According to HSE, a (110)-oriented RuV2Ti surface in F-43m, no. 216 (8.5 Å thick) has a D(E) averaged from about 0.2 eV below to about 0.2 eV above E_F of 0.775 states/eV per atom.
At the DD-RSH-CAM level, MoCu2Te4 in I-4, no. 82 shows a computed maximum gap around the Fermi energy of 0.866 eV and a computed energy gap between occupied and unoccupied states of 0.866 eV.
According to r2SCAN+SOC, Bi replacing P (6-fold site) in α-WP2 (1 of 24 replaced) (remark: doubtful: it includes the strain energy of another functional's geometry) has a substitution energy E_sub of 3.34 eV.
At the SG4 level, the (001) surface of SrZnCl4 in I41/a (7.1 Å film) (remark: doubtful: it includes the strain energy of another functional's geometry) shows a surface energy σ of 0.16 J m⁻².
At the GGA-PBEsol level, a neutral interstitial H atom in Cu3RhMg4 in P4/mmm, no. 123 (32-atom supercell, elemental reference states) shows an E_f of -0.20 eV.
At the DFT-LDA level, Ga2Se2Te in I41md shows a computed maximum gap around the Fermi energy of 1.561 eV and a computed energy gap between occupied and unoccupied states of 1.561 eV.
According to r²SCAN, Sb replacing S (next to 2 Ba, 3 K and 1 Th) in ThBaK2S4 in P2/m, no. 10 (1 of 16 replaced) (remark: doubtful) has a largest on-site spin moment of 0.545 Bohr magnetons.
According to GGA-PBEsol, a (110)-oriented VNb5 surface in C2/m, no. 12 (9.2 Å thick) has an electron work function of 3.72 eV.